DFT results

When vacancy-mediated migration of Os in cubic TiC (space group Fm-3m) (on C's site, paired with a vacancy of C) is calculated with r2SCAN (remark: not checked against measurements), the solute–vacancy binding enthalpy at 0 K (positive when the pair is bound) is 0.82 eV.
We ran PBEsol on the band of the rock of AsH2 bonded to Si (one mode per cell) at the reacting site after the step AsH3(g) → AsH2* + H* (at the two atoms of one dimer (bare Si and bare Sn)) on clean, 2×1-reconstructed (001) face of silicon (2.4 nm² cell) (remark: the product may have lower forms) and found that its harm. freq. is 609 cm^-1.
We ran harmonic transition-state theory on optB88-vdW//rev-vdW-DF2 on the reaction RuCl2(CO)3* + H* → RuCl(CO)3* + HCl* on Al/Ru-terminated RuAl(110) (remark: the same calculation in rev-vdW-DF2 missed its lab check on barriers; the barrier may be too low, as DFT didn't follow the whole path; the saddle is mainly another motion than the bond's breaking) and found that its log10 of the forward rate constant in s⁻¹ at 200 °C, per site at unit coverages is -1.6, its log10 of the forward rate constant in s⁻¹ at 300 °C, per site at unit coverages is 1.2, its log10 of the forward rate constant in s⁻¹ at 400 °C, per site at unit coverages is 3.2 and its base-10 logarithm of the per-site reverse rate constant in s⁻¹ at 300 °C and unit coverages is 9.0.
When Sn incorporated on the Si sublattice adjacent to a Cu interstitial defect in α-quartz SiO2 (charge 0, spin 1/2, about C1 symmetry, nucleus: O with 1 Si at 1.61 Å, 1 Cu at 2.05 Å and 1 Sn at 2.11 Å, 2.11 Å from the atom with the most spin) is calculated with PBEsol on HSE06 geometries (remark: this charge is never the stable one), the isotropic ¹⁷O HFCC is -119 MHz, the anisotropic part b of the ¹⁷O hyperfine interaction (A∥ = a_iso + 2b) is -24.0 MHz, the ¹⁷O quadrupole coupling constant is -2.54 MHz and the spin density integrated over the atom's Voronoi cell is 0.156 electrons.
We ran r2SCAN on HSE06 geometries on Sc on Mg's site next to a vacancy of Mg in MgO (space group Fm-3m) (charge 0, spin 1/2, about Cs symmetry, nucleus: O with 6 Mg at 2.08 to 2.14 Å, 2.93 Å from the atom with the most spin) (remark: HSE06, which gave the structure, may spread the hole too far; in a test radical the isotropic part was over 25% off the all-electron value) and found that its isotropic ¹⁷O HFCC is -4.38 MHz and its anisotropic part b of the ¹⁷O hyperfine interaction (A∥ = a_iso + 2b) is -6.57 MHz.
When an O atom (bonded to 2 Ga and 1 Zn at 1.81 to 2.05 Å) in amorphous 1:4:1 indium-gallium-zinc oxide (defect-free, quenched sample 8) is calculated with LAK on r2SCAN geometries (remark: such values missed their lab check; a learned potential made the glass), the ¹⁷O C_Q is 4.70 MHz.
We ran r2SCAN+rVV10 + harmonic transition-state theory on rescaled r2SCAN geometries and vibrations on Cl_i diffusion in cubic Ni3Si (space group Pm-3m) (remark: not checked against measurements; the small cell strains the interstitial, raising its energy; the small cell strains the saddle, raising its energy; most of the impurity would be trapped at vacancies, so a measured diffusivity would be lower; reaching this path from the most stable site may cost more) and found that its log10 of the diffusion coefficient in m²/s at 100 °C is -9.0, its log10 of the diffusion coefficient in m²/s at 400 °C is -8.3, its log10 of the diffusion coefficient in m²/s at 800 °C is -8.0, its effective activation energy of diffusivity, −k_B d(ln D)/d(1/T), at 400 °C is 0.10 eV and its base-10 logarithm of the Arrhenius prefactor for diffusion in m²/s at 400 °C is -7.6.
We ran harmonic transition-state theory on r2SCAN+rVV10//rev-vdW-DF2 on the dissociation of adsorbed Ni(CO)4 into adsorbed Ni(CO)3 and CO on the Al/Ni-terminated NiAl(110) surface bearing 5.3 CH3 per nm² (0.94 nm² cell) (remark: the same calculation in rev-vdW-DF2 missed its lab check on clean surfaces' barriers; any barrier to entering the layer is left out; may be too fast, as any rise to the separated fragments isn't counted) and found that its log10(reaction probability per collision from the gas) at 300 °C, site blocking by the layer ignored is 0.0.
When vacancy-mediated migration of In in cubic CoSi2 (space group Fm-3m) (on Si's site, paired with a vacancy of Si, rich limits set by the pure elements or spontaneous vacancies, ignoring other compounds) is calculated with RPBE on r2SCAN geometries (remark: the same calculation in r2SCAN missed its lab check; may not be converged with the cell's size; diffusion in real samples may be far faster), the E_a for diffusion, equilibrium c_v, Co-rich is 2.35 eV and the E_a for diffusion, equilibrium c_v, Si-rich is 2.97 eV.
When Pb incorporated on the Zn sublattice in sphalerite ZnSe (net spin 0 μB at charge +2 and 1 μB at charge +1) is calculated with DD-r2SCAN, the double donor level (+1/+2) above E_v is 0.52 eV and the double donor level (+1/+2) below E_c is 2.29 eV.
When an O atom (of a hydroxyl; neighbours Zn at 2.03 Å (which has 5 O), Zn at 2.05 Å (4 O), In at 2.26 Å (6 O); H at 0.969 Å; 0.97 Å from the defect) at interstitial H (charge +1; as a hydroxyl; nearest metals Zn at 2.4 Å, Zn at 2.4 Å, Zn at 2.5 Å, Zn at 2.6 Å and In at 2.8 Å) in amorphous indium-zinc oxide (1:2 In:Zn) is calculated with r2SCAN ΔSCF (remark: a learned potential made the glass; without the cell's charged background, about 0.2 eV higher per unit of positive charge), the core-electron binding energy shift ΔCEBE of O 1s from the O mean in the defect-free film is 1.96 eV.
When the reaction Rh(acac)(cod)* → Rh(cod)* + acac* on Rh(111) precovered with 11.4 Al per nm² (1.57 nm² cell, acac: acetylacetonate, cod: 1,5-cyclooctadiene) is calculated with harmonic transition-state theory on r2SCAN+rVV10//rev-vdW-DF2 (remark: the same calculation in rev-vdW-DF2 missed its lab check on clean surfaces' barriers; a bond is so stretched that an adsorbate may be little more than its pieces; the layer has a lower arrangement that the search missed; the search may have missed a lower arrangement of the layer; the slab's lower magnetic state isn't used; may be too fast, as any rise to the separated fragments isn't counted), the log₁₀ of the forward rate constant k_f (s⁻¹) at 200 °C is 11.5, the log₁₀ of the forward rate constant k_f (s⁻¹) at 300 °C is 11.8 and the log₁₀ of the forward rate constant k_f (s⁻¹) at 400 °C is 11.9.
We ran HSE06 on Sc incorporated on the Hf sublattice adjacent to Zr incorporated on the Hf sublattice in monoclinic HfO2 (space group P2_1/c) (charge +1, spin 1, about C1 symmetry, nucleus: O with 3 Hf at 2.04 to 2.21 Å, 2.63 Å from the atom with the most spin) and found that its integrated p spin density inside the atomic PAW sphere is 0.073 electrons.
When (0001)-oriented wurtzite Al0.67Sc0.33N between shorted (111)-oriented platinum electrodes (8 cation planes thick, ordered alloy with zigzag chains of the rarer cation, fcc Pt strained to fit the film, abrupt single-domain model, polarized from bottom to top, with one added N atom in the layer of cation plane 2 from the bottom, one per 55 Å², neutral cell, planes counted from the interface that the polarization points away from) is calculated with r2SCAN+rVV10 (remark: not checked against measurements), the out-of-plane polar shift between the cation and anion sublattices at cation layer 1 is 0.46 Å, the out-of-plane polar shift between the cation and anion sublattices at cation layer 2 is 0.68 Å, the out-of-plane polar shift between the cation and anion sublattices at cation layer 3 is 0.51 Å, the out-of-plane polar shift between the cation and anion sublattices at cation layer 4 is 0.50 Å, the out-of-plane polar shift between the cation and anion sublattices at cation layer 5 is 0.50 Å and the out-of-plane polar shift between the cation and anion sublattices at cation layer 6 is 0.50 Å.
We ran r2SCAN+rVV10 on Nb3 cluster adsorbed on clean GaN(10-10) (lowest form found, unreacted with the surface) (remark: this method missed its lab check; the flat form isn't level) and found that its formation energy per atom relative to the bulk metal is 1.66 eV and its mean adsorption energy per atom relative to free atoms (positive = exothermic) is 5.10 eV.
When an O atom (bonded to C, and to C of the surface; accepting an H bond from O) of intact adsorbed acetylacetone (enol) on clean diamond C(100)(2×1), symmetric-dimer reconstruction (coverage 0.99 per nm²) is calculated with HSE06 ΔSCF on r2SCAN+rVV10 geometries (remark: at best metastable, as a reacted form is lower), the O 1s binding energy (referenced to the vacuum level of the adsorbate-free surface, calibrated to one measured line) is 537.98 eV.
When an O atom (neighbours Ga at 1.81 Å (which has 4 O), In at 2.11 Å (6 O), In at 2.34 Å (5 O); 3.36 Å from the defect) at an O vacancy (charge +2; the missing O was bonded to 1 Ga and 2 Zn; nearest metals Zn at 2.3 Å, Ga at 2.3 Å, Ga at 3.0 Å, Zn at 3.2 Å and Ga at 3.8 Å) in InGaZnO4 in a low-density amorphous state at 5.53 g/cm³ is calculated with r2SCAN with a full core hole (remark: such values missed their lab check; a learned potential made the glass; includes a lasting rearrangement of the glass), the O K-edge XAS onset shift vs. the same atom in the defect-free structure is -0.21 eV and the O K-edge absorption centroid shift relative to the same atom without the defect is 0.20 eV.
We ran ωB97M-V/C-PCM//B3LYP-D4 on Si-Si bond breaking by HF in the presence of H3O⁺ in water for silicon modeled as a SiHF2-SiH3 cluster (3 further explicit waters, etchant at 1 mol/L, its parts already together, associative path) (remark: this method missed its lab check) and found that its ΔG‡ at 25 °C (maximum rise in G from the reactants or any prior minimum) is 138.1 kJ mol⁻¹ and its base-10 logarithm of the per-bond Eyring rate in s⁻¹ at 25 °C and a pre-associated etchant concentration of 1 mol L⁻¹ is -11.4.
When amorphous 10:1:1 indium-gallium-zinc oxide (defect-free, quenched sample 7) is calculated with LAK ΔSCF on r2SCAN geometries (remark: such values missed their lab check; a learned potential made the glass), the shift of the mean ΔBE (O 1s − In 3d) from its value in crystalline In2O3 is -0.02 eV, the shift in the mean binding-energy separation (O 1s minus Ga 2p) with respect to crystalline β-Ga2O3 is -0.36 eV and the shift of the mean ΔBE (O 1s − Zn 2p) from its value in crystalline ZnO is -0.63 eV.
When Zn at the coincidence interface of Rh(111) with Si-terminated 3C-SiC(111) (substituting for Rh 1.0 Å from the interface plane, one solute atom per 0.75 nm², matched at 4:3 surface cells, rotated by 30°, SiC strained by 0.7% and 0.7%) is calculated with r2SCAN (remark: not checked against measurements; an idealized interface, with no sites tried inside the SiC), the energy of the segregated solute minus that of the solute on a substitutional site in bulk Rh is -0.17 eV.
We ran PBE0-D3(BJ)//ωB97X-D3(BJ) on the precursor complex in the gas-phase ligand metathesis of IrH(CO)4 with Zn(C2H5)2 giving Ir(C2H5)(CO)4 and ZnH(C2H5) (singlet) (remark: not checked against measurements) and found that its H(298 K) − ΣH(free reactants, 298 K) is -15.0 kJ mol⁻¹.
When the SiH3N(CH3)2* → SiH2N(CH3)2* + H* step on Si-terminated TaSi2(10-12) at a N(CH3)2 precoverage of 3.9 nm⁻² (1.53 nm² cell) is calculated with harmonic transition-state theory on r2SCAN+rVV10//rev-vdW-DF2 (remark: the same calculation in rev-vdW-DF2 missed its lab check on clean surfaces' barriers; the layer rearranges into a higher form than its reference, and a lower one may exist; any barrier to entering the layer is left out; no saddle, as the path falls straight to the products; may be too fast, as any rise to the separated fragments isn't counted), the log10(reaction probability per collision from the gas) at 300 °C, site blocking by the layer ignored is -1.3.
When the reaction Si-H* + SiH3(NiPr2) → Si-SiH3* + HNiPr2 (ligand exchange on a hydrogen-ended surface) on 4H-SiC(0001) fully terminated by H on the top-layer Si atoms, one per atom (0.98 nm² cell) is calculated with rev-vdW-DF2//r2SCAN+rVV10 (remark: not checked against measurements; a lower path may exist; on the hexagonally stacked one of this polytype's two terraces), the forward barrier from the adsorbed state is 1.88 eV, the saddle-point energy relative to the reactant asymptote is 1.44 eV, the ΔE‡_rev (adsorbed products → TS) is 1.52 eV and the overall barrier E_b (biggest climb from any state to a downstream state, up to and including desorption) is 1.88 eV.
We ran HSE06 (relaxed in HSE06) + transition-state theory with r2SCAN prefactors on H at an interstitial site in amorphous In-Mg oxide (In:Mg = 5:1 at. ratio) (145-atom sample no. 3) (remark: a learned potential made the glass; the activation energy is too high, to judge by measurements on In-Ga-Zn oxides) and found that its activation energy for defect diffusion (charge +1, 100–400 °C) is 1.27 eV and its log10 of the frequency factor D_0 for diffusion in cm²/s, charge +1, 100–400 °C is -1.2.